Calculated properties

We ran r2SCAN on As2Mn2Sr (space group P-3m1) and found that its ΔEf is -0.93 eV per atom.
When BiGe3Te5Tl (space group R3m) is calculated with r2SCAN+rVV10, the magnetic moment is 0.00 μB per atom.